W2MoTa (Pmmm) was studied in r²SCAN, where its heat of formation equals -0.11 eV/atom. ordered Sn0.25Ge0.375Si0.375 (Pm) was studied in GGA-PBEsol (remark: doubtful: it includes the strain energy of another functional's geometry), where its heat of formation equals 0.10 eV/atom. Within SevenNet-0 (machine-learned potential), MoW2HfN2 (P4mm) is found to have a heat of formation of -0.58 eV/atom. Within WC, AlGaLu2O6 (Cm) (remark: doubtful: it includes the strain energy of another functional's geometry) is found to have a heat of formation of -2.89 eV/atom. Within GGA-PBE, Mg2Na2CS (P4mm) (remark: doubtful: it includes the strain energy of another functional's geometry) is found to have a heat of formation of -0.24 eV/atom. Within vdW-DF-C09, SnAl2BaO6 (P4/mmm) is found to have a heat of formation of -2.58 eV/atom. Within SevenNet-0 (machine-learned potential), TiHfSi2O8 (Pmmm) is found to have a heat of formation of -2.80 eV/atom. Hg4SnSeTe4 (R3m) was studied in revTPSS (remark: doubtful: it includes the strain energy of another functional's geometry), where its heat of formation equals -0.10 eV/atom. Within SevenNet-0 (machine-learned potential), HgCd4Mg3Se8 (Pm) is found to have a heat of formation of -0.81 eV/atom. Within RPBE, Sn2N2S (P6_3/mmc) is found to have a heat of formation of 0.28 eV/atom. Cd9ScLu2 (P-3m1) was studied in GGA-PBEsol (remark: doubtful: it includes the strain energy of another functional's geometry), where its heat of formation equals -0.19 eV/atom. Within LAK, Al2In4P3Sb3 (P3m1) (remark: doubtful: it includes the strain energy of another functional's geometry) is found to have a heat of formation of -0.34 eV/atom. Ni3Co3FeMn (P-4m2) was studied in DFT-LDA (remark: doubtful: it includes the strain energy of another functional's geometry), where its heat of formation equals 0.02 eV/atom. ordered Hf0.25Zr0.75Se2 (Amm2) was studied in GGA-PBE, where its heat of formation equals -1.07 eV/atom. KLaWO4 (I4mm) was studied in GGA-PBEsol (remark: doubtful: it includes the strain energy of another functional's geometry), where its heat of formation equals -2.38 eV/atom. Within r2SCAN+D3(BJ), ordered In2S1.5Te1.5 (C2/m) is found to have a heat of formation of -0.51 eV/atom.